DFT results

- Be1 Te9 Zn8 (#8), dopants on nearby sites: DFT-r2SCAN pair interaction energy (negative = attractive) -0.004 eV
- Al2 Cd9 O24 Zn13 (#8), dopants on nearby sites: DFT (LDA) (remark: doubtful: it includes the strain energy of another functional's geometry) pair interaction energy (negative = attractive) 0.827 eV
- As5 In5 Sb1 Zn1 (#42), middle one of the dopant pairs: DFT-r2SCAN (remark: doubtful: the reference from which the result counts may be unsound) pair interaction energy (negative = attractive) -0.048 eV
- Cd9 S1 Se3 Te5 (#143), far configuration: B1WC (remark: doubtful: it includes the strain energy of another functional's geometry) pair interaction energy (negative = attractive) -0.032 eV
- Hf3 P18 W2 Zr13 (#1), middle one of the dopant pairs: DFT-PBEsol (remark: doubtful) pair interaction energy (negative = attractive) -0.395 eV
- Al4 B7 Ga1 P12 (#156), far configuration: WC (remark: doubtful: it includes the strain energy of another functional's geometry) pair interaction energy (negative = attractive) -0.708 eV
- Fe7PdB4 (Imma), middle pair: SevenNet-0 (machine-learned potential) pair interaction energy (negative = attractive) -0.161 eV
- C1 In5 N5 Sc1 (#1), far configuration: OFR2 (remark: doubtful: it includes the strain energy of another functional's geometry) pair interaction energy (negative = attractive) -0.644 eV
- Cu2 Pd6 Sb7 Sn1 Sr4 (#1), dopants on nearby sites: DFT-PBEsol (remark: doubtful: the cells may differ in a second way, such as a distortion that only some of them made, so their differences needn't come from the stated change) pair interaction energy (negative = attractive) -0.117 eV
- As1 Cd2 Mg2 Te7 Zn4 (#1), dopants on nearby sites: DFT-HSE06 (remark: doubtful: it includes the strain energy of another functional's geometry) pair interaction energy (negative = attractive) -0.088 eV
- Ta5CdS12 (P3), far pair: rev-vdW-DF2 (remark: doubtful: it includes the strain energy of another functional's geometry) pair interaction energy (negative = attractive) -0.967 eV
- Bi6 Ge1 O3 S5 (#67), middle one of the dopant pairs: PET-OMat-S (machine-learned potential) (remark: doubtful: it includes the strain energy of another functional's geometry) pair interaction energy (negative = attractive) -0.056 eV
- Y4IrSi7 (Cmcm), far pair: OFR2 (remark: doubtful: it includes the strain energy of another functional's geometry) pair interaction energy (negative = attractive) 0.781 eV
- Au2 Cd3 Se12 Te6 Zn13 (#1), dopants on nearby sites: N12 (remark: doubtful: it includes the strain energy of another functional's geometry) pair interaction energy (negative = attractive) -0.649 eV
- Mn7VB8 (C2), close pair: DFT-HSE06 (remark: doubtful: it includes the strain energy of another functional's geometry) pair interaction energy (negative = attractive) -0.168 eV
- Cd8 Lu1 S9 (#8), middle one of the dopant pairs: DFT-r2SCAN (remark: doubtful) pair interaction energy (negative = attractive) 0.326 eV
- Ag4 I1 S2 Sn2 Te5 Zn2 (#1), middle one of the dopant pairs: DFT-PBEsol (remark: doubtful) pair interaction energy (negative = attractive) -0.162 eV
- Cu4 S5 Se2 Sn2 Te1 Zn2 (#1), dopants on nearby sites: DFT-PBEsol pair interaction energy (negative = attractive) 0.052 eV
- Ge9 Ru6 Si1 Y4 (#1), far configuration: DFT-PBEsol (remark: doubtful: the reference from which the result counts may be unsound) pair interaction energy (negative = attractive) 0.122 eV
- Cs4 Li1 Ni5 S8 (#8), far configuration: DFT-PBEsol pair interaction energy (negative = attractive) -0.031 eV
- Na10Pd5S9O (P1), middle pair: DFT-r2SCAN pair interaction energy (negative = attractive) -0.080 eV
- Al1 Sn5 Zr10 (#5), middle one of the dopant pairs: SevenNet-l3i5 (machine-learned potential) pair interaction energy (negative = attractive) 0.061 eV
- Mo2Al2B7C (Fmm2), far pair: HISS (remark: doubtful: it includes the strain energy of another functional's geometry) pair interaction energy (negative = attractive) -0.179 eV
- Li3 N1 O8 Ta3 (#1), middle one of the dopant pairs: DFT-HSE06 (remark: doubtful: the reference from which the result counts may be unsound) pair interaction energy (negative = attractive) -1.280 eV